According to r2SCAN meta-GGA, hexagonal CaNi3B2 (space group #191) has a mean Bader atomic volume of calcium of 11.5 Å^3, a mean Bader atomic volume of nickel of 12.0 Å^3 and a mean Bader atomic volume of boron of 9.0 Å^3.